r2SCAN+rVV10 predicts that NH₃ on hydroxylated hexagonal La₂O₃(0001) at 10.0 OH nm⁻² (not dissociated, surface concentration 0.83E14 cm-2) (remark: one of several forms of this termination; the surface is metastable, as it has a lower form; a bond of the surface opens) has a length of the shortest adsorbate-to-surface N-La bond of 2.77 Å, a minimum H-bond length, adsorbate N-H···O (H···acceptor distance) of 1.87 Å and a largest Δd(N-H) on adsorption of 0.016 Å.